Calculated properties

Calculations on a vacancy of O next to interstitial H in alpha-Al2O3 in R-3c (charge 0, spin 1/2, about C1 symmetry, nucleus: Al with 1 H at 1.81 Å and 5 O at 1.85 to 2.04 Å, 3.6 Å from the atom with the most spin) with HSE06 (remark: this charge is never the stable one; the isotropic part lacks core polarization) yield a ²⁷Al principal hyperfine constant A_ii (smallest in magnitude) of 41.5 MHz, an intermediate-magnitude principal value of the ²⁷Al hyperfine tensor of 41.6 MHz and a largest-magnitude principal value of the ²⁷Al hyperfine tensor of 51.6 MHz.